Li₇O₁₆W₅ [P1]
functional: r2SCAN+U+rVV10, with HSE06's ε∞
highest zone-centre vibrational frequency including the LO shift: 928 cm⁻¹
total bandwidth of hyperbolic dispersion: 557 cm⁻¹

Hf4BN3 [R-3m]
functional: r2SCAN meta-GGA
cell volume per atom: 12.2 Å³ per atom

MgRh₄Y₃ [R3̄m]
functional: r2SCAN meta-GGA
shear modulus μ: 45 GPa
E-modulus: 119 GPa

Ba₂SnTe₃ [C2/c]
functional: r2SCAN+rVV10
density ρ: 5.35 g/cc
formation energy ΔEcp relative to the most competing phases: 51 meV atom⁻¹
energy of cohesion: 4.02 eV atom⁻¹

BiK₃O₄ [P1̄]
functional: r2SCAN meta-GGA
net spin moment: 0.00 μB/atom

Sr [Fm-3m]
functional: r2SCAN meta-GGA
formation enthalpy: 0.01 eV atom⁻¹

ilmenite-type MgSnO3 [R-3]
functional: a photodiode's simulation (drift-diffusion, with HSE06's gap and AMSET on r2SCAN's bands)
photodiode 3 dB bandwidth: 20.99 GHz
bandwidth-efficiency product (BEP): 20.99 GHz
saturation photocurrent density: 2534.8 A/cm²
photodiode quantum efficiency (QE) at 213 nm: 100 %

In₂LaNi₂ [P4/nmm], (104) slab, spin-restricted
functional: r2SCAN meta-GGA
E_surf: 1.10 J/m²

Li₂O₄SiZn [Pmn2₁]
functional: r2SCAN+U
maximum thickness-mode coupling k_t² for longitudinal bulk acoustic waves: 6.1 %
maximum longitudinal piezoelectric strain coefficient: 6.6 pC/N
piezoelectric coefficient e33 along the direction of its maximum: 0.84 C m⁻²
maximum effective transverse piezoelectric coefficient e31,f: 0.75 C m⁻²
largest g33 over all crystal orientations: 96.6 mV m/N
highest thin-film figure of merit for energy harvesting (e31,f²/ε): 8.8 GPa

AuSn₃Tl₂ [Cm]
functional: r2SCAN meta-GGA
formation enthalpy: 0.00 eV atom⁻¹

Si₄Y₂Zr₃ [P4₁2₁2], (100) slab
functional: r2SCAN meta-GGA
vacuum work function: 3.74 eV

GeIn₇IrO₈ [F4̄3m]
functional: DD-RSH-CAM with spin-orbit coupling
offset of the lowest direct gap above the band gap calculated with DD-RSH-CAM: 0.07 eV